{"compound": "Li2HfTa", "space_group": "Pmm2", "method": "DFT (PBEsol)", "heat of formation [eV/atom]": 0.37}
{"compound": "Mn2FeCoPt2Ni2", "space_group": "P4mm", "system": "1 + 1 superlattice", "method": "DFT (PBEsol)", "heat of formation [eV/atom]": -0.04}
{"compound": "Mo4Nb2NiW", "space_group": "P4/nmm, #129", "system": "2 + 2 superlattice", "method": "DFT (PBE)", "density [g/cm^3]": 10.64, "average nearest-neighbour interatomic distance [angstrom]": 2.716, "cell parameter a [angstrom]": 4.490, "unit-cell edge length c [angstrom]": 12.57, "mean bond length at the Ni site for 8-fold coordination [angstrom]": 2.729, "mean bond length at the W site for 8-fold coordination [angstrom]": 2.753}
{"compound": "PbSSeSn", "space_group": "Pm, #6", "system": "2 + 2 superlattice", "method": "rVV10", "mean bond length at the Sn site for 3-fold coordination [angstrom]": 2.867, "mean bond length at the Pb site for 3-fold coordination [angstrom]": 3.013}
{"compound": "ordered Al0.5Ga0.5Sb0.25As0.75", "space_group": "P3m1, #156", "system": "4 + 4 superlattice", "method": "r2SCAN meta-GGA", "density [g/cm^3]": 4.602, "average nearest-neighbour interatomic distance [angstrom]": 2.483, "cell parameter a [angstrom]": 4.085, "unit-cell edge length c [angstrom]": 26.96, "mean bond length at the Ga site for 4-fold coordination [angstrom]": 2.510, "mean bond length at the Al site for 4-fold coordination [angstrom]": 2.513}
{"compound": "Co8PdRu", "space_group": "P2/c, #13", "system": "2 + 2 superlattice", "method": "optB86b-vdW", "total magnetic moment per atom [μ_B/atom]": 1.27}
{"compound": "Ga4P2SbAs", "space_group": "Cm", "system": "1 + 1 superlattice", "method": "GLLB-SC", "orientationally averaged effective hole mass (harmonic average) [m₀]": 0.172}
{"compound": "Cd2Hg2Zn2Se3S3", "space_group": "Pc", "system": "2 + 2 superlattice", "method": "DFT (PBEsol)", "density [g/cm^3]": 6.103, "average nearest-neighbour interatomic distance [angstrom]": 2.465, "cell parameter a [angstrom]": 10.16, "lattice parameter b [angstrom]": 8.221, "unit-cell edge length c [angstrom]": 7.104, "β angle of the conventional unit cell [degrees]": 90.03}